second transition state in the aqueous cleavage of the Si-Si bond of Si(SiH3)(SnH3)(OH)-SiH3 (a cluster model of SiGeSn) by HF2⁻, 3 further explicit waters, etchant at 1 mol/L, associative path; at this point: Si-Si breaks and 2 H transfers; B3LYP-D4/C-PCM; Si-Si distance (bond to the leaving group): 3.067 Å; magnitude of the imaginary frequency: 116 cm-1
intermediate in the aqueous cleavage of the Si-Si bond of Si(AsH2)(SiH3)(OH)-SiH3 (a cluster model of silicon with arsenic) by HF, 3 further explicit waters, etchant at 1 mol/L, associative path; at this point: adduct; B3LYP-D4/C-PCM; Si-Si distance (bond to the leaving group): 2.350 Å; Si-F distance (new bond): 1.781 Å; angle between the new bond and the bond to the leaving group: 93 degrees
first intermediate in the aqueous cleavage of the Si-Si bond of SiH2(OH)-SiF3 (a cluster model of silicon) by HF2⁻, 3 further explicit waters, etchant at 1 mol/L, associative path; at this point: adduct; B3LYP-D4/C-PCM; Si-Si distance (bond to the leaving group): 2.480 Å; Si-F distance (new bond): 1.765 Å; angle between the new bond and the bond to the leaving group: 178 degrees
second intermediate in the aqueous cleavage of the Si-Si bond of Si(OH)3-SiH3 (a cluster model of silicon) by OH⁻ with N(CH3)4⁺, 3 further explicit waters, etchant at 1 mol/L, its parts already together, associative path; at this point: with the bond broken and a new group on the center; B3LYP-D4/C-PCM; Si-Si distance (bond to the leaving group): 4.412 Å
intermediate in the aqueous oxidation of the Si-Si bond of SiH2(OH)-Si(SiH3)(GeH3)2 (a cluster model of SiGe) by peracetic acid, 3 further explicit waters, etchant at 1 mol/L, multistep oxidation; at this point: adduct; B3LYP-D4/C-PCM; Si-Si distance (bond to the leaving group): 2.383 Å
intermediate in the aqueous cleavage of the Si-Si bond of SiH3-SiH3 (a cluster model of silicon) by HF2⁻ with NH4⁺, 3 further explicit waters, etchant at 1 mol/L, its parts already together, associative path; at this point: adduct; B3LYP-D4/C-PCM; Si-Si distance (bond to the leaving group): 2.442 Å; Si-F distance (new bond): 1.918 Å; angle between the new bond and the bond to the leaving group: 178 degrees
second intermediate in the aqueous cleavage of the Si-Si bond of SiH2(OH)-Si(SiH3)3 (a cluster model of silicon) by OH⁻, 3 further explicit waters, etchant at 1 mol/L, associative path; at this point: with the bond broken and a new group on the center; B3LYP-D4/C-PCM; Si-Si distance (bond to the leaving group): 4.160 Å
oxidative addition reaction MoCl4 + Si2H6 → Mo(SiH3)2Cl4 in the gas phase; ωB97X-D3(BJ); Si-Si distance (broken bond, in the product): 2.93 Å; Si-Si Mayer bond order (broken bond, in the product): 0.10; Mo-Si distance (new bond in the product): 2.54 Å; Mo-Si Mayer bond order (new bond in the product): 0.83; Hirshfeld charge on the Mo in the product: 0.52 e
second transition state in the aqueous cleavage of the Si-Si bond of SiF-Si under the dimer of a nine-atom cage cut from Si(100) and capped with H (a cluster model of silicon) by HF, 3 further explicit waters, etchant at 1 mol/L, associative path; at this point: Si-Si breaks and H transfer; B3LYP-D4/C-PCM; Si-Si distance (bond to the leaving group): 3.530 Å; magnitude of the imaginary frequency: 52 cm-1
second intermediate in the aqueous cleavage of the Si-Si bond of Si(OSiH3)(SiH3)(OH)-SiH3 (a cluster model of silicon with oxygen) by OH⁻, 3 further explicit waters, etchant at 1 mol/L, associative path; at this point: with the bond broken and a new group on the center; B3LYP-D4/C-PCM; Si-Si distance (bond to the leaving group): 4.233 Å
the intermediate in the aqueous cleavage of the Si-Si bond of SiH(OH)2-SiH3 (a cluster model of silicon) by F⁻, 3 further explicit waters, etchant at 1 mol/L, associative path; at this point: adduct; B3LYP-D4/C-PCM; Si-Si distance (bond to the leaving group): 2.360 Å; Si-F distance (new bond): 1.771 Å; angle between the new bond and the bond to the leaving group: 87 degrees
first transition state in the aqueous oxidation of the Si-Si bond of SiF2-Si on an edge of a ten-atom cage cut from silicon and capped with H, as on a (100) face (a cluster model of silicon) by peracetic acid, 3 further explicit waters, etchant at 1 mol/L, multistep oxidation; at this point: Si-O forms and H transfer; B3LYP-D4/C-PCM; Si-Si distance (bond to the leaving group): 2.346 Å; magnitude of the imaginary frequency: 400 cm-1; Si-O distance (forming bond): 2.242 Å; angle between the forming bond and the bond to the leaving group: 88 degrees